Formula, Symmetry, Case, Theory, Result
TiMnFePt, #216, -, PBEsol, density of states within about 0.4 eV of the Fermi energy 0.624 states/eV per atom; degree of spin polarisation around EF 26.21 %; largest atomic spin magnetic moment 3.305 Bohr magnetons
ZrZn3, P63/mmc, "W substituting for Zr, 1 in 6", r2SCAN, density of states within about 0.4 eV of the Fermi energy 0.377 states/eV per atom
ScNb₂Si₂, #127, "Vac_Nb⁰ center, 30-atom simulation cell", rMS-RPBEl, density of states within about 0.4 eV of the Fermi energy 0.586 states/eV per atom
L10 NiFe, -, "Nb_Ni center, substitution level 1/16", PBEsol, density of states within about 0.4 eV of the Fermi energy 0.894 states/eV per atom; degree of spin polarisation around EF -25.94 %; largest atomic spin magnetic moment 2.542 Bohr magnetons
Sc3Fe8Ga, R3m, "Pt substituting for Fe (site 2 of 4), 12.5% Pt", LDA, density of states within about 0.4 eV of the Fermi energy 1.002 states/eV per atom; degree of spin polarisation around EF -18.49 %; M_tot per cell 9.725 Bohr magnetons; largest atomic spin magnetic moment 1.568 Bohr magnetons
ScCu4Al, F-43m, -, HSE06, density of states within about 0.4 eV of the Fermi energy 0.217 states/eV per atom
TiCu₃Te₃Se, #160, "P_Te center, substitution level 1/12", PBEsol, density of states within about 0.4 eV of the Fermi energy 0.625 states/eV per atom
MnB₂, #191, "Al_B center, substitution level 1/16", PBEsol, density of states within about 0.4 eV of the Fermi energy 0.303 states/eV per atom; degree of spin polarisation around EF 6.03 %; M_tot per cell 0.371 Bohr magnetons; largest atomic spin magnetic moment 2.123 Bohr magnetons